Computed values

crystal; functional; remark; energy of the substitutional Hf above the most stable state of Hf there [eV]; energy of the pair of substitutional Hf and a vacancy on Ru sites above the most stable state of Hf there [eV]
Hf diffusion along the (11-22)[1-100] symmetric tilt grain boundary in hcp Ru; DFT-r2SCAN; this method missed its lab check; 0.00; 1.73